Simulation summary

Within PBEsol, PtAg₅ (Pm, #6) is found to have a near-Fermi-level density of states (DOS, window half-width ≈ 0.4 eV) of 0.327 states/eV per atom.

HFeO2 (P1) was studied in r2SCAN+rVV10, where its cell length a equals 3.080 angstrom, its length of lattice vector b equals 3.815 angstrom and its lattice parameter c equals 6.383 angstrom.

Within MACE-MPA-0 (machine-learned potential), a Co-for-Pt substitution (site 2 of 2) in Fe3C-type Pt₃Si (1 in 24) is found to have a substitution energy E_sub of 0.59 eV.

A neutral Sc vacancy (5-fold site) in Sc₇As₂Te₂ (Imm2, #44) (33-atom cell) was studied in LDA (remark: doubtful: the average over energy may be far from the value at the Fermi level itself, and can even change the other way), where its near-Fermi-level density of states (DOS, window half-width ≈ 0.4 eV) equals 1.050 states/eV per atom.

Within PBEsol, Zr₄V₈W₄C₅N₃ (Fmm2, #42) is found to have a near-Fermi-level density of states (DOS, window half-width ≈ 0.4 eV) of 0.497 states/eV per atom and a mixing enthalpy with respect to Pmma ZrV₂WN₂ and Pmma ZrV₂WC₂ of 24.45 meV atom⁻¹.

Within r2SCAN, the YAu₄Sn (101) surface (P4/mmm, #123) (13.5 Å film) is found to have a mean nearest-neighbour (NN) spacing of 2.898 angstrom, a vertical distance between the film's topmost and bottommost nuclei of 12.13 angstrom and a minimum atomic pair distance r_min of 2.857 angstrom.

Within HSE06, a neutral Sn-on-Pd antisite (site 2 of 2) in Pd₃Sn (I4/mmm, #139) (32-atom cell) is found to have a near-Fermi-level density of states (DOS, window half-width ≈ 0.4 eV) of 0.329 states/eV per atom.

Measurements on ZnO (P63mc) find an ionisation energy of 7.3 eV (n-type, depends on adsorbed gases). the ZnO (100) surface (Pnma, #62) (8.5 Å film) was studied in r2SCAN, where its valence band maximum below the vacuum level equals 6.03 eV.

Within PBEsol, Sc₄CSeS₂ (I4/mmm, #139) (remark: doubtful: the cell and its end members may not have kept one structure) is found to have a mixing enthalpy with respect to I4/mmm Sc₄CS₃ and I4/mmm Sc₄CSe₃ of 2.541 meV atom⁻¹.

the Si₃Ge₂Sn (010) surface (Cm, #8) (6.0 Å film, hydrogen-capped) was studied in HSE06, where its valence band maximum below the vacuum level equals 5.03 eV.

Ru substituting for Cu in stannite Cu2CdGeSe4 (I-42m) (25% Ru) was studied in r2SCAN, where its cell length a equals 5.786 angstrom, its lattice parameter c equals 11.31 angstrom, its ⟨dNN⟩ (dopant site, 4-fold coordination) equals 2.379 angstrom and its atomic volume change ΔΩ/Ω0 equals 2.518 %.

The (010) surface of GaAl2B2N5 (Imm2) (7.1 Å film) was studied in r2SCAN, where its surface energy equals 3.01 J/m2.

Within PET-OMat-S (machine-learned potential), a Ga-for-Si substitution (site 1 of 2) in Ge₃Si₂C (P3m1, #156) (1 in 18) is found to have a substitution energy E_sub of 0.39 eV.

Within r2SCAN, a neutral Pd vacancy (12-fold site) in HfPd5Zn (P4/mmm) (28-atom cell) is found to have a near-Fermi-level density of states (DOS, window half-width ≈ 0.4 eV) of 0.398 states/eV per atom.

Within rMS-RPBEl, a neutral He interstitial in La14AlSn (P4/mmm) (32-atom cell, from the pure elements) (remark: doubtful: it includes the strain energy of another functional's geometry) is found to have a ΔEf of 1.54 eV.

Within LDA, a neutral Ru vacancy in RuRh₅Pd₂ (I4/mmm, #139) (32-atom cell) is found to have a near-Fermi-level density of states (DOS, window half-width ≈ 0.4 eV) of 1.372 states/eV per atom.